Simulation summary

[r2SCAN+D3] CSr2 in P4_2/mnm: volume = 29.8 Å³/atom
[HSE06] CsMgSScSe2 in P2_1/m: computed least direct gap = 3.00 eV, computed band gap with spin-orbit coupling = 2.94 eV
[r2SCAN] BNZr4 in Imma, neutral V_B, in the boron-rich limit: formation energy = 2.35 eV
[r2SCAN+rVV10] AsTe5 in Cmmm, (130) surface plane: work function = 4.76 eV